Simulation summary

Within DFT (r2SCAN), Ta3W (Pm-3n) is found to have an elastic shear modulus of 32 GPa and an E-modulus of 93 GPa. Within DFT (r2SCAN), AlBiS4Si (Ccce) is found to have an elastic shear modulus of 11 GPa and an E-modulus of 28 GPa. HfTaCN (P-3m1) was studied in DFT (r2SCAN), where its elastic shear modulus equals 185 GPa and its E-modulus equals 458 GPa. YGe3 (Cmcm) was studied in r2SCAN+rVV10, where its elastic shear modulus equals 60 GPa and its E-modulus equals 145 GPa. Within DFT (r2SCAN), BaC7 (Cmmm) is found to have an elastic shear modulus of 81 GPa and an E-modulus of 203 GPa. Sr2VMoO6 (Fm-3m) was studied in DFT (r2SCAN), where its elastic shear modulus equals 106 GPa and its E-modulus equals 266 GPa. Within r2SCAN+rVV10, K5MnZrNbO5F6 (P-421m) is found to have an elastic shear modulus of 36 GPa and an E-modulus of 95 GPa. Within DFT (r2SCAN), Ir6La4O19 (I23) is found to have an elastic shear modulus of 64 GPa and an E-modulus of 167 GPa. O4RhW (Cmmm) was studied in r2SCAN+U, where its elastic shear modulus equals 110 GPa and its E-modulus equals 289 GPa. Co7Fe8Ni (P4/mmm) was studied in DFT (r2SCAN), where its elastic shear modulus equals 101 GPa and its E-modulus equals 259 GPa. FeO(OH) (R3m) was studied in r2SCAN+rVV10, where its elastic shear modulus equals 36 GPa and its E-modulus equals 97 GPa. Within DFT (r2SCAN), Cu3IK2O2 (R-3m) is found to have an elastic shear modulus of 4 GPa and an E-modulus of 12 GPa.